Simulation summary

We ran r2SCAN+rVV10 on Ge5Se2I6 (space group C2/m) and found that its atomic volume is 31.2 A^3/atom.

We ran hybrid DFT (HSE06) on Li₂PbGeS₃Se (space group Cc, No. 9) and found that its atomic volume is 21.9 A^3/atom.